compound, symmetry, system, theory, result
hexagonal GdCu5, -, -, WC, DOS within ~0.2 eV of E_F 0.590 states/eV per atom; DOS spin polarization near E_F 2.32 %
TaWCo6, P-6m2, -0.75% biaxial strain in the (0001) plane, rSCAN, DOS within ~0.2 eV of E_F 0.867 states/eV per atom
NbSnS2Se2, -, "sheet, on the lattice of VSnS2Se2", PBE, DOS within ~0.2 eV of E_F 0.451 states/eV per atom
Ag3CuIn4, Pmm2, +1.5% biaxial strain in the (001) plane, PBE, DOS within ~0.2 eV of E_F 0.381 states/eV per atom
Ni2GeSi, Pmc21, -, MS2, DOS within ~0.2 eV of E_F 0.291 states/eV per atom
CSi3, P-4m2, -, r²SCAN, DOS within ~0.2 eV of E_F 0.075 states/eV per atom
Sr2TiNbO6, P4/mmm, -, PBE, DOS within ~0.2 eV of E_F 0.222 states/eV per atom
Pt2Si, P63/mmc, same cell size and shape as Ni2Si, PBEsol, DOS within ~0.2 eV of E_F 0.357 states/eV per atom
ZnSnN2, P-6m2, -, r²SCAN+D3(BJ), DOS within ~0.2 eV of E_F 0.230 states/eV per atom; average Fermi velocity 2.975 10⁵ m/s
BaHfH6, R-3m, -, r²SCAN, DOS within ~0.2 eV of E_F 0.068 states/eV per atom
WCu, R-3m, -, PBEsol, DOS within ~0.2 eV of E_F 0.610 states/eV per atom; average Fermi velocity 5.836 10⁵ m/s
RuRh, C2, biaxially strained by -0.5% in the (010) plane, LDA, DOS within ~0.2 eV of E_F 0.945 states/eV per atom